Computed values

Cu2Ca in No. 227 | r2SCAN, for the best-conducting or the mean polarisation | energy of the first plasmon for the polarisation of highest conductivity or averaged over polarisations: 9.28 eV
TbCuAl in P-62m | r2SCAN, for the best-conducting or the mean polarisation (remark: above a zero of ε1 at 1.27 eV that is too damped to count) | energy of the first plasmon for the polarisation of highest conductivity or averaged over polarisations: 14.36 eV
Ti4AsN3 in No. 194 | r2SCAN, for the best-conducting or the mean polarisation (remark: above a zero of ε1 at 0.65 eV that is too damped to count) | energy of the first plasmon for the polarisation of highest conductivity or averaged over polarisations: 16.13 eV
BiScCa in No. 139 | r2SCAN, for the best-conducting or the mean polarisation (remark: above a zero of ε1 at 0.72 eV that is too damped to count) | energy of the first plasmon for the polarisation of highest conductivity or averaged over polarisations: 12.61 eV
Fe4AlSi3 in R3 | r2SCAN, for the best-conducting or the mean polarisation (remark: above a zero of ε1 at 0.46 eV that is too damped to count) | energy of the first plasmon for the polarisation of highest conductivity or averaged over polarisations: 21.60 eV
Fe2MoAl in Fm-3m, wavelength: 633, thickness: 10 | r2SCAN, for the best-conducting or the mean polarisation (remark: above a zero of ε1 at 1.24 eV that is too damped to count) | energy of the first plasmon for the polarisation of highest conductivity or averaged over polarisations: 20.89 eV
CuCo2Ge2 in No. 51 | r2SCAN, for the best-conducting or the mean polarisation (remark: above a zero of ε1 at 2.27 eV that is too damped to count) | energy of the first plasmon for the polarisation of highest conductivity or averaged over polarisations: 18.48 eV
FeNb4Si in No. 124 | r2SCAN, for the best-conducting or the mean polarisation (remark: above a zero of ε1 at 0.55 eV that is too damped to count) | energy of the first plasmon for the polarisation of highest conductivity or averaged over polarisations: 21.05 eV
ZrSn2 in Fddd | r2SCAN+rVV10, for the best-conducting or the mean polarisation (remark: above a zero of ε1 at 1.07 eV that is too damped to count) | energy of the first plasmon for the polarisation of highest conductivity or averaged over polarisations: 15.50 eV
spinel copper cobalt sulfide, wavelength: 248, thickness: 10 | r2SCAN, for the best-conducting or the mean polarisation (remark: above a zero of ε1 at 0.93 eV that is too damped to count) | energy of the first plasmon for the polarisation of highest conductivity or averaged over polarisations: 4.94 eV
TaTiC2 in No. 123 | r2SCAN, for the best-conducting or the mean polarisation (remark: above a zero of ε1 at 1.73 eV that is too damped to count) | energy of the first plasmon for the polarisation of highest conductivity or averaged over polarisations: 23.34 eV
YNi3ZnAl in P-62m | r2SCAN, for the best-conducting or the mean polarisation | energy of the first plasmon for the polarisation of highest conductivity or averaged over polarisations: 14.61 eV